First-principles data

crystal	case	method	remark	direct multiphonon capture cross-section at 300 K (electron capture at charge 0) [cm²]	direct multiphonon capture cross-section at 150 K (electron capture at charge 0) [cm²]	direct multiphonon capture cross-section at 450 K (electron capture at charge 0) [cm²]	direct multiphonon capture coefficient at 300 K (electron capture at charge 0) [cm³/s]	activation energy of the capture cross-section near 300 K (electron capture at charge 0) [eV]
ferroelectric orthorhombic hafnium(IV) oxide	point defect Ta_{Hf}, overall spin moment 1 μB when the defect charge is 0, 2 μB when it is -1	HSE06 + one-dimensional multiphonon theory	from an extrapolated curve; such values missed their lab check badly, and real capture can be far faster	5.5e-15	7.9e-15	4.3e-15	4.6e-08	-0.01